MoH (P6₃/mmc)
functional: DFT (PBE)
volume: 8.8 Å³ per atom

MnHfV₂O₈ (I4̄m2)
functional: r2SCAN+U
volume: 11.9 Å³ per atom

LiSc₂Si₂ (P4/mbm)
functional: r2SCAN meta-GGA
volume: 18.1 Å³ per atom

NiAs-type TiAs
functional: r2SCAN+rVV10
volume: 17.5 Å³ per atom

ZrRu₆P₄ (P6̄m2)
functional: r2SCAN meta-GGA
volume: 13.7 Å³ per atom

NaCuMnS2 (P2/m)
functional: r2SCAN meta-GGA
volume: 18.9 Å³ per atom

ZrFe₅ (P6/mmm)
functional: r2SCAN meta-GGA
volume: 13.9 Å³ per atom

YScS₃ (Pnma)
functional: r2SCAN+rVV10
volume: 21.1 Å³ per atom